Computed values

- Mn4RhS8 in C2/m: DFT (r2SCAN) product of resistivity and electron mean free path along the least favourable axis 404 ×10⁻¹⁶ Ω m²
- Li2Sc2IrPdSn2 in P-4m2: DFT (r2SCAN) product of resistivity and electron mean free path along the least favourable axis 26.3 ×10⁻¹⁶ Ω m²
- CaBeOsO5 in C2/c: DFT (r2SCAN) product of resistivity and electron mean free path along the least favourable axis 253 ×10⁻¹⁶ Ω m²
- LaPdIn4 in Cmcm: DFT (r2SCAN) product of resistivity and electron mean free path along the least favourable axis 29.3 ×10⁻¹⁶ Ω m²
- InSr in Fdd2: DFT (r2SCAN) product of resistivity and electron mean free path along the least favourable axis 250 ×10⁻¹⁶ Ω m²
- Pd6ScY in P4/mmm: DFT (r2SCAN) product of resistivity and electron mean free path along the least favourable axis 15.2 ×10⁻¹⁶ Ω m²
- Y4CSe in P2/m: DFT (r2SCAN) product of resistivity and electron mean free path along the least favourable axis 77.4 ×10⁻¹⁶ Ω m²
- Ti3Ge in Pmmn: DFT (r2SCAN) product of resistivity and electron mean free path along the least favourable axis 27.6 ×10⁻¹⁶ Ω m²
- Ni7Mg3B2 in R-3m: DFT (r2SCAN) product of resistivity and electron mean free path along the least favourable axis 20.7 ×10⁻¹⁶ Ω m²
- SrY4Se5 in C2/m: r2SCAN+rVV10 product of resistivity and electron mean free path along the least favourable axis 36.8 ×10⁻¹⁶ Ω m²
- VBi in Pmma: r2SCAN+rVV10 product of resistivity and electron mean free path along the least favourable axis 70.9 ×10⁻¹⁶ Ω m², degree of spin polarization of the current -23 %
- Al4AgPdSr2 in Amm2: DFT (r2SCAN) product of resistivity and electron mean free path along the least favourable axis 20.4 ×10⁻¹⁶ Ω m²
- V2Os3Si2 in R3m: DFT (r2SCAN) product of resistivity and electron mean free path along the least favourable axis 590 ×10⁻¹⁶ Ω m²
- Ho5Ga3 in P63/mcm: DFT (r2SCAN) product of resistivity and electron mean free path along the least favourable axis 46.4 ×10⁻¹⁶ Ω m², degree of spin polarization of the current 0.0 %
- La2Mg4RuCu in Amm2: DFT (r2SCAN) product of resistivity and electron mean free path along the least favourable axis 28.9 ×10⁻¹⁶ Ω m²
- SnAu5Sb2 in P21/m: DFT (r2SCAN) product of resistivity and electron mean free path along the least favourable axis 21.8 ×10⁻¹⁶ Ω m²
- SnRhS3 in P21/m: r2SCAN+rVV10 product of resistivity and electron mean free path along the least favourable axis 65.5 ×10⁻¹⁶ Ω m²
- Ag2ZnIn in P4mm: DFT (r2SCAN) product of resistivity and electron mean free path along the least favourable axis 11.5 ×10⁻¹⁶ Ω m²
- Ge3Te4 in C2/m: r2SCAN+rVV10 product of resistivity and electron mean free path along the least favourable axis 29.1 ×10⁻¹⁶ Ω m²
- RhY4Te2S in P2/m: r2SCAN+rVV10 product of resistivity and electron mean free path along the least favourable axis 34.4 ×10⁻¹⁶ Ω m²
- ordered In0.7Ga0.3 in P-1: DFT (r2SCAN) product of resistivity and electron mean free path along the least favourable axis 18.4 ×10⁻¹⁶ Ω m²
- Ca2PdSi in R3m: r2SCAN+rVV10 product of resistivity and electron mean free path along the least favourable axis 31.7 ×10⁻¹⁶ Ω m²
- Rh3NiY2Ge4 in P-4m2: DFT (r2SCAN) product of resistivity and electron mean free path along the least favourable axis 21.6 ×10⁻¹⁶ Ω m², degree of spin polarization of the current 8 %
- Zn3Ba2Si in Fmmm: DFT (r2SCAN) product of resistivity and electron mean free path along the least favourable axis 56.0 ×10⁻¹⁶ Ω m²